DFT results

When AuSbO4 in C2/c is calculated with r2SCAN, the pressure coefficient of the band gap dE_g/dP is 40.7 meV/GPa, the computed dE_g/d ln V is -1.47 eV, the computed dE_g^dir/d ln V is -1.71 eV and the bulk modulus under hydrostatic loading is 36.2 GPa.